Simulation summary

With AFQMC, we obtain for rhombohedral BaSrSbI (R3m) a cohesive energy of 3.532 eV per atom.
With DFT (PBEsol), we obtain for rhombohedral Al₇NAs₆ (R3) a bulk modulus B of 82 GPa.
Calculations on tetragonal Cd₄SbAsCl₂ (I4̄) with PET-OMat-S (machine-learned potential) (remark: without LO-TO splitting) yield a highest optical phonon frequency at Γ of 219 cm^-1.
With DFT (PBEsol), we obtain for trigonal Ba₃SrTa₂O₉ (P3̄m1) (+2.4% biaxial strain in the (10-10) plane) a strain energy per atom of 9.162 meV per atom and an average in-plane normal stress (+ tensile, − compressive) of 3.837 GPa.